Computed values

* H at an interstitial site in amorphous In-Ge oxide (In:Ge = 5:1 at. ratio): HSE06 (relaxed in HSE06) (remark: a learned potential made the glass; not checked against measurements; leaves out levels buried in the valence band; some of its traps are shallow in r2SCAN, and may ionise in a larger cell) site-to-site standard deviation of the filled KS defect state, q = -1, hydroxyl plus two trapped electrons 0.25 eV
* V_O containing one H in amorphous In_4Ga_1Sn_1O_x: HISS (remark: a learned potential made the glass; not checked against measurements; leaves out levels buried in the valence band; some of its traps are shallow in r2SCAN, and may ionise in a larger cell) standard deviation over sites of the occupied Kohn-Sham defect level, charge -1 0.38 eV